With r²SCAN, we obtain for a (11-20)-oriented surface of ScAgGa (P63/mmc, no. 194) (4.4-Å-thick slab) a mean distance to the nearest neighbour of 2.785 Å, a distance between the film's outermost nuclei of 2.673 Å and a shortest distance between two atoms of 2.735 Å.